r2SCAN+rVV10 run on α-cristobalite SiO2(101) with a single-silanol density of 4.9 nm⁻², band of the Si-O stretch of OH bonded to Hf and Si (one mode per cell) at the reacting site after the step O-HfI3* + H2S → O-HfI2(SH)* + HI (earlier: HfI4 binds at O-H and loses I as HI), 1.6 nm² cell (remark: not checked against measurements; the product may have lower forms) finished: infrared intensity (per cell, field normal to the surface) = 59 km/mol